| Crystal | Space group | Case | Theory | Result |
|---|---|---|---|---|
| Ga3AlPAs3 | Pmm2 | - | PBEsol | lowest optical phonon at the zone centre (negative if imaginary) 66.93 cm⁻¹ |
| orthorhombic WCo intermetallic | Pmma | -0.75% biaxial strain in the (001) plane | r2SCAN | lowest optical phonon at the zone centre (negative if imaginary) 63.81 cm⁻¹ |
| trigonal Cu$_3$Rh$_2$Pt intermetallic | P3m1 | - | PBEsol | lowest optical phonon at the zone centre (negative if imaginary) 51.01 cm⁻¹; resistivity from phonons at 300 K (in the basal plane) 14.44 μΩ cm; resistivity from phonons at 300 K (along c) 20.09 μΩ cm; electron-phonon coupling constant λ 0.380; electrons' mean free path at 300 K 5.018 nm |
| ZrPt2Ge3 | Pm | - | PBEsol | lowest optical phonon at the zone centre (negative if imaginary) 58.27 cm⁻¹ |
| rhombohedral cesium barium fluoride CsBaF$_3$ | R3c | on the lattice of FrBaF3 | PBEsol | lowest optical phonon at the zone centre (negative if imaginary) 49.68 cm⁻¹ |
| hexagonal CaSiTeO$_6$ | P-6c2 | - | r²SCAN+D3(BJ)-ATM | lowest optical phonon at the zone centre (negative if imaginary) 64.23 cm⁻¹; mean electronic relative permittivity 3.200; long-wavelength refractive index (mean over directions) 1.789; birefringence (extraordinary less ordinary index) -0.147 |
| cubic PdCuAl$_2$ intermetallic | Fm-3m | - | LDA | lowest optical phonon at the zone centre (negative if imaginary) 119.7 cm⁻¹ |
| tetragonal RuAl$_2$ intermetallic | I4/mmm | -0.75% uniaxial strain along [110] | PBEsol | lowest optical phonon at the zone centre (negative if imaginary) 252.6 cm⁻¹ |